## SrZrSO6 (space group P312)
r2SCAN results
E_form: -2.33 eV/atom